Computed values

Compound, Symmetry, Case, Method, Remark, Surface energy σ [J m⁻²]
Zr2NiP2, P63/mmc, "(11-20) surface, 7.5 Å film", r²SCAN+rVV10, -, 2.35
La2Pd2Sn(100) surface, P4/mbm, 11.7 Å thick film, DFT-r2SCAN, -, 1.18
VP4, C2/c, "(001) surface, 10.8 Å film", r²SCAN+rVV10, doubtful: it includes the strain energy of another functional's geometry, 1.19
KCaBrI2(010) surface, P21/m, 4.6 Å thick film, HSE03, doubtful: it includes the strain energy of another functional's geometry, 0.12